Calculated properties

With GFN1-xTB (tight binding), we obtain for Ga6P2As3Sb in P-4m2 ((001) in-plane biaxial strain of +2%) a lowest optical phonon at the zone centre (negative if imaginary) of 34.46 cm⁻¹. With HSE06, we obtain for TiPdAl in P-62m a theoretical band gap of 0.0 eV. Calculations on CsKNaLiTe2 in Pmm2 with HSE06 (remark: doubtful: it includes the strain energy of another functional's geometry) yield an energy of mixing from CsKNa2Te2 and CsKLi2Te2 in the P4mm structure of 19.72 meV/atom. Calculations on SrYCd4 in I-4m2 with LDA yield a volume of 26 Å³/atom.